First-principles data

- monoclinic Na2DyYS4 (space group P2/m, #10): r2SCAN meta-GGA mh* along a 0.85 mₑ, hole effective mass along the b axis 0.86 mₑ, effective hole mass along the ab-plane normal 2.2 mₑ
- Tutton salt K2Cu(SeO4)2·6H2O: r2SCAN meta-GGA volume magnetization μ0M 0.034 T
- monoclinic Ca3Mg2Sn4 (space group C2/m, #12): r2SCAN meta-GGA unscreened plasma frequency 2.46 eV, rms electron group velocity at EF 5.64 ×10⁵ m/s, electrical resistivity times electron MFP 47.5 ×10⁻¹⁶ Ω m², min. plasma freq. 1.57 eV, largest principal plasma frequency 2.92 eV, ρ0λ along the best axis 35.5 ×10⁻¹⁶ Ω m²
- orthorhombic LiCuCO3 (space group Ibca, #73): r2SCAN meta-GGA EFG tensor eigenvalue Vzz for Li 0.24 ×10²¹ V/m², EFG asymmetry (Li) 0.39, unsigned quadrupole coupling constant (QCC) of Li 0.232 MHz, highest ν_NQR(Li) 0.119 MHz, EFG tensor eigenvalue Vzz for Cu -7.54 ×10²¹ V/m², EFG asymmetry (Cu) 0.05
- monoclinic Ba2CaSn2Sb4 (space group C2/m, #12): r2SCAN+rVV10 EFG tensor eigenvalue Vzz for Ba 1.94 ×10²¹ V/m², EFG asymmetry (Ba) 0.52, unsigned quadrupole coupling constant (QCC) of Ba 11.1 MHz, highest ν_NQR(Ba) 5.77 MHz, EFG tensor eigenvalue Vzz for Ca -1.59 ×10²¹ V/m², EFG asymmetry (Ca) 0.82
- orthorhombic Ti6IrPd5 (space group Immm, #71): r2SCAN meta-GGA minimum Ti–Ir interatomic distance 2.71 angstrom, minimum Ti–Pd interatomic distance 2.74 angstrom
- orthorhombic AgInSnS4 (space group Imma, #74): r2SCAN meta-GGA shear modulus G 23.9 GPa, E 64.5 GPa, Poisson coefficient 0.35, crystal density 4.92 g/cm^3, bulk modulus B 70.5 GPa, universal anisotropy index A^U 1.4; vs experiment: AgInSnS4 (spinel, Fd-3m): density 4.923 g/cm³ (X-ray density)
- orthorhombic CaSn (space group Cmcm, #63): r2SCAN meta-GGA CIELAB lightness L* 74, redness (a*) 0.00, yellowness (b*) 0.00, metric chroma C*ab 1
- Cr2Mn4Ga3N3 (space group C2/c): r2SCAN meta-GGA density of states at the Fermi energy 0.29 per eV per atom
- Y6Rh2AuTe3 (space group C2/m): r2SCAN+rVV10 reflectance at 450 nm 36 %, reflectance at 550 nm 33 %, reflectance at 633 nm 28 %, reflectance at 650 nm 29 %
- Co2O3F (space group Cmcm): r2SCAN+U EFG tensor eigenvalue Vzz for F 13.2 ×10²¹ V/m², EFG asymmetry (F) 0.65
- orthorhombic Ba2CuGeSi2 (space group Fmmm, #69): r2SCAN meta-GGA V/N 26 Å3/atom
- tetragonal CaPb4Te5 (space group I4/mmm, #139): r2SCAN+rVV10 basal-plane hole effective mass 0.16 mₑ, hole effective mass along c 0.88 mₑ
- monoclinic Rb2Zr6O13 (space group C2/m, #12): r2SCAN meta-GGA EFG tensor eigenvalue Vzz for Rb 5.37 ×10²¹ V/m², EFG asymmetry (Rb) 0.39, unsigned quadrupole coupling constant (QCC) of Rb 17.3 MHz, highest ν_NQR(Rb) 8.88 MHz
- monoclinic Ba3RhO6 (space group C2/m, #12): r2SCAN meta-GGA max. atomic-sphere spin moment ms 1.30 μB
- orthorhombic Ag2SbTe2Se (space group Cmc2_1, #36): r2SCAN+rVV10 mean net atomic charge of Ag from Bader analysis 0.20 e, mean net atomic charge of Sb from Bader analysis 0.71 e, mean net atomic charge of Te from Bader analysis -0.26 e, mean net atomic charge of Se from Bader analysis -0.58 e
- orthorhombic MgRhSn2 (space group Cmcm, #63), tin-119 Mössbauer spectra: r2SCAN meta-GGA Sn IS vs. CaSnO3 or SnO2 1.80 mm/s, nuclear quadrupole splitting of Sn -0.99 mm/s, EFG tensor eigenvalue Vzz for Sn 11.9 ×10²¹ V/m², EFG asymmetry (Sn) 0.18
- La3Ag2Au4 (space group C2/m): r2SCAN meta-GGA shear modulus G 15.4 GPa, E 43.3 GPa, Poisson coefficient 0.40, crystal density 10.8 g/cm^3, bulk modulus B 65.2 GPa, universal anisotropy index A^U 1.4
- C10H10ClNO4 (space group P21/m): r2SCAN+rVV10 unsigned quadrupole coupling constant (QCC) of Cl 69.1 MHz, highest ν_NQR(Cl) 34.6 MHz
- dwornikite (NiSO4·H2O): r2SCAN+U shifted to the HSE06 gap long-wavelength limit of the optical refractive index n∞ 1.66, high-frequency dielectric constant 2.74, n at 589 nm 1.67, optical anisotropy Δn in the long-wavelength limit 0.059, birefringence (λ = 589 nm) 0.061, reciprocal dispersive power 67
- monoclinic Ca3Ga2Sn4 (space group C2/m, #12): r2SCAN meta-GGA bare conduction-electron plasma energy Ep 3.18 eV, smallest principal Drude plasma energy ħω_p 2.33 eV, energy of the lowest-lying plasmon 12.79 eV, solar absorptance of an opaque sample 50 %, VLT (10 nm film) 20 %, spectral width of the hyperbolic regime 0.00 eV
- orthorhombic BaNiSb2 (space group Fmm2, #42): r2SCAN+rVV10 EFG tensor eigenvalue Vzz for Ba -3.02 ×10²¹ V/m², EFG asymmetry (Ba) 0.04, unsigned quadrupole coupling constant (QCC) of Ba 17.2 MHz, highest ν_NQR(Ba) 8.62 MHz, EFG tensor eigenvalue Vzz for Ni -0.19 ×10²¹ V/m², EFG asymmetry (Ni) 0.54
- NiAs-type nickel monoselenide: GW (G0W0 from HSE06) computed smallest direct band-gap energy Eg,dir 1.78 eV, computed band gap in the presence of spin-orbit coupling 1.33 eV, quasiparticle weight at the valence band maximum 0.79, quasiparticle renormalization factor Z at the CBM 0.69
- orthorhombic Pd2Pt7GaSb2 (space group Cmmm, #65): r2SCAN meta-GGA mean net atomic charge of Pd from Bader analysis -0.18 e, mean net atomic charge of Pt from Bader analysis -0.33 e, mean net atomic charge of Ga from Bader analysis 1.04 e, mean net atomic charge of Sb from Bader analysis 0.82 e